Computed values

We ran r²SCAN on interstitial C at a high-Σ asymmetric grain boundary in bcc W (Σ75, (3 4̄ 0)/(2 1̄1 10), 52.2°) (position 17 in the MLIP stability order of 135 sites (most stable = 1), coverage of 0.66 solute atoms per nm²) and found that its minimum C–W separation is 2.02 Å, its net Bader charge of the C solute atom is -1.71 e and its Voronoi cell volume of the C solute is 10.1 Å3.